CdO (Fm-3m), (001) surface, 11.6 Å film; PW91 (remark: doubtful); vacuum work function: 4.8 eV